According to DFT-r2SCAN, Mo<sub>Ga</sub> in GaAs (charge -1, atom: Mo with 4 As at 2.43 to 2.44 Å, part of the defect) has a ground-state Bader charge of Mo of 0.66 e.
At the DFT-r2SCAN level, vacancy-mediated Mo diffusion in TiAl<sub>3</sub> (I4/mmm, No. 139) (begun from Mo on an Al site and an Al vacancy, lowest pair configuration with Mo relocated to an Ti site) shows a QTAIM (Bader) net atomic charge of Mo at the saddle point of -1.44 e, a μ(Mo) at the transition state of 0 μ_B, a defect relaxation volume in the saddle-point configuration of -1.5 Å^3, a shortest Mo–Al separation in the transition-state geometry of 2.69 Å and a shortest Mo–Ti separation in the transition-state geometry of 2.73 Å.
According to DFT-r2SCAN, a Mo atom (bonded to 1 H at 1.89 Å and 8 Mo at 2.62 to 3.19 Å; bonded to the added H; in the electrode's outer plane) at H on O's site (1.0 Å outside the electrode's outer plane) in a stack of Mo(110)–amorphous Al<sub>2</sub>O<sub>3</sub>–Mo(110) junction with O added at an areal density of 6.2 nm⁻² (remark: one small model of the interface; the stack has a lower, rebuilt form) has a ground-state Bader charge of Mo of 0.18 e.
According to r2SCAN on r2SCAN+rVV10 geometries, a surface Mo atom (bonded to H and 10 Mo, and to C of the adsorbate; 0.1 Å above the adsorbate-free surface's top heavy atom) beside intact adsorbed AlHMe2 on bare Mo(110) (coverage 0.89 per nm²) (remark: partly dissociated, with a bond stretched by over 18%; at best metastable, as a reacted form is lower) has a ground-state Bader charge of Mo of 0.12 e and a Bader charge on Mo in the core-hole state, including the charge of the hole of -0.32 e.
According to r2SCAN on r2SCAN+rVV10 geometries, a Mo atom (bonded to 6 F) of intact adsorbed MoF6 on fluorinated monoclinic HfO<sub>2</sub>(-111) with a surface F density of 18.3 × 10¹⁴ cm⁻² (coverage = 0.76/nm2) (remark: the surface is metastable, as it has a lower form; a bond of the surface opens) has a ground-state Bader charge of Mo of 3.21 e.
At the DFT-r2SCAN level, vacancy-mediated Mo diffusion in RuSi (Pm-3m, No. 221) (occupying the Si lattice site, associated with a missing Si atom) shows a QTAIM (Bader) net atomic charge of Mo at the saddle point of 0.08 e, a μ(Mo) at the transition state of 0.04 μ_B, a defect relaxation volume in the saddle-point configuration of 8.3 Å^3, a shortest Mo–Si separation in the transition-state geometry of 2.27 Å and a shortest Mo–Ru separation in the transition-state geometry of 2.44 Å.
According to DFT-r2SCAN, molybdenum interstitial in amorphous GeS<sub>2</sub> (charge state +1, averaged over cells) (remark: a learned potential made the glass; charge or spin leaves the guest in some cells) has a Mo Bader charge, transition-state configuration of migration of 1.27 e, a transition-state total magnetic moment for migration of 3 μ_B, a first-neighbor distance of Mo at the saddle point for migration of 2.41 Å and a deformation energy of the glass at the diffusion transition state of 2.84 eV.